* Sr3CaSn4O12 (Pm, monoclinic): r2SCAN meta-GGA elastic tensor component C46 -1.0 GPa
* Y3ONS2 (C2/m, monoclinic): r2SCAN meta-GGA root-mean-square displacement of yttrium atoms along a at 298 K 0.072 angstrom, square root of the b-axis mean-square displacement of Y at 298 K 0.067 angstrom, u_rms of Y along c at 298 K 0.072 angstrom, root-mean-square displacement of oxygen atoms along a at 298 K 0.075 angstrom, square root of the b-axis mean-square displacement of O at 298 K 0.075 angstrom, u_rms of O along c at 298 K 0.078 angstrom
* Sn3GeS4 (Pm, monoclinic), at 600 K: r2SCAN+rVV10 cutoff frequency for 50% of the phonon heat transport in 100 nm grains 49 1/cm, cutoff frequency for 90% of the phonon heat transport in 100 nm grains 114 1/cm
* LiSr3NbO6 (R-3c, rhombohedral): r2SCAN meta-GGA formation energy -3.01 eV atom⁻¹
* SnGe7Te8 (R3m): r2SCAN+rVV10 and r2SCAN average electronic dielectric constant 36.44
* Ti5Al2C3 (R-3m), at 300 K: r2SCAN meta-GGA (remark: metallic, and in good metals electrons carry most of the heat; the lattice part leaves out scattering by electrons, so may be too high) electronic thermal conductivity LσT at 300 K (Wiedemann–Franz) 46 W/m·K, lattice contribution to the thermal conductivity parallel to a 36 W/m·K, κL along b 36 W/m·K, LTC along the c-axis 13 W/m·K
* PbSnTe2 (R-3m, rhombohedral): HSE06 with spin–orbit coupling 300 K conductivity-to-relaxation-time ratio (undoped) 0.30 ×10¹⁸ per Ω m s, 600 K conductivity-to-relaxation-time ratio (undoped) 1.7 ×10¹⁸ per Ω m s, 900 K conductivity-to-relaxation-time ratio (undoped) 4.7 ×10¹⁸ per Ω m s
* Ni3Cr2O8 (C2221, orthorhombic): PBEsol+U static k value 14.4
* RbTlO2 (R-3m, rhombohedral), hole transport: r2SCAN with spin–orbit coupling (remark: The undoped crystal's own electrons and holes change the coefficient by 10 μV/K or more up to 10¹⁸ per cm³ at 900 K, and the second set's often at heavier doping and lower temperature too. Those values hang on the gap, and on giving electrons and holes the same relaxation time. r2SCAN usually makes a gap too narrow. HSE06 gives these bands a gap of 2.02 eV) thermoelectric power (TEP) at 900 K with doping of 1e+18 per cubic centimetre 766 uV/K, thermoelectric power (TEP) at 900 K with doping of 1e+19 per cubic centimetre 710 uV/K, thermoelectric power (TEP) at 900 K with doping of 1e+20 per cubic centimetre 514 uV/K, thermoelectric power (TEP) at 900 K with doping of 1e+21 per cubic centimetre 317 uV/K
* Sc3TlB (Pm-3m, cubic): PBEsol with spin–orbit coupling highest phonon energy ħω_max 65 meV
* zircon-type terbium arsenate, hole transport: r2SCAN with spin–orbit coupling peak τ-scaled power factor σS²/τ at 300 K 30 ×10¹⁰ W/(m K² s), peak τ-scaled power factor σS²/τ at 600 K 53 ×10¹⁰ W/(m K² s), peak τ-scaled power factor σS²/τ at 900 K 60 ×10¹⁰ W/(m K² s)
* SrAg2GeSeS3 (P1), electrons: r2SCAN with spin–orbit coupling (remark: The undoped crystal's own electrons and holes change the coefficient by 10 μV/K or more up to 10¹⁸ per cm³ at 900 K, and the second set's often at heavier doping and lower temperature too. Those values hang on the gap, and on giving electrons and holes the same relaxation time. r2SCAN usually makes a gap too narrow. HSE06 gives these bands a gap of 1.25 eV) thermoelectric power (TEP) at 300 K with doping of 1e+18 per cubic centimetre -331 uV/K, thermoelectric power (TEP) at 300 K with doping of 1e+19 per cubic centimetre -156 uV/K, thermoelectric power (TEP) at 300 K with doping of 1e+20 per cubic centimetre -70 uV/K
* Hf2TiPd4Sb4 (I-42m, tetragonal): r2SCAN meta-GGA largest electro-optic tensor element rij 1.34 pm/V, max. electro-optic FOM (n³r) 103 pm/V, largest n³r divided by the dielectric constant along the field 4.84 pm/V
* BiPdTe (P213, cubic): r2SCAN+rVV10 average phonon frequency of the Bi atoms 86 1/cm, average phonon frequency of the Pd atoms 128 1/cm, average phonon frequency of the Te atoms 112 1/cm
* SnSiF6 (C2/c, monoclinic), at 300 K: r2SCAN meta-GGA median mean free path of heat carriers 3.4 nm, median heat-carrier speed 1.8 km/s, median τph (heat carriers) 2.2 ps
* bismuth telluroiodide (BiTeI) (P3m1, trigonal), at 600 K: r2SCAN+rVV10 phonon thermal conductivity (κph) 1.1 W/m·K, kL (no isotope scattering) 1.1 W/m·K, phonon thermal conductivity for a grain size of 100 nm 0.87 W/m·K, lattice heat diffusivity 1.0 mm²/s, ρc_v 1.07 MJ/(m³ K), mode-heat-capacity-weighted average anharmonic linewidth as a percentage of frequency 3.9